Computed values

amorphous form of InGaZnO₄, Zn atom (bonded to 4 O; 3.69 Å from the defect) at an O vacancy (charge +2; the missing O was bonded to 1 Ga and 2 Zn; nearest metals Zn at 1.9 Å, Ga at 2.1 Å, Zn at 2.6 Å, Zn at 2.8 Å and Zn at 3.3 Å) by r2SCAN (remark: not checked against measurements; a learned potential made the glass; without the cell's charged background, about 0.2 eV higher per unit of positive charge; with the core hole its sign may differ) => initial-state Zn 1s binding-energy shift (relative to its element's mean in the defect-free film) 0.10 eV, initial-state Zn 1s binding-energy shift (relative to the same atom without the defect) 0.09 eV